Calculations on a single F-for-O substitution in a low-density model of amorphous InGaZnO4 at 4.75 g/cm³ (in place of an O atom that had three In nearest neighbors at 2.11, 2.14 and 2.26 Å) with DD-PBE0 (remark: a learned potential made the glass; not checked against measurements; one site in one model) yield a reaction energy for filling the oxygen vacancy with ½F2 (charge state 0 → +1, Fermi level at the CBM, negative if favorable) of -3.65 eV and a reaction energy for filling the oxygen vacancy with ½F2 (charge state +2 → +1, Fermi level at the CBM, negative if favorable) of -5.96 eV.